Computed values

compound & symmetry & system & functional & diffusion barrier along a path using only the mobile ion's own lattice sites [eV] \\
\hline
cubic MgCd$_7$Te$_8$ & F$\bar{4}$3m, no. 216 & Mg vacancy migration, ion charge: 2, path: the easiest & r2SCAN+rVV10 on a learned potential's paths & 1.99 \\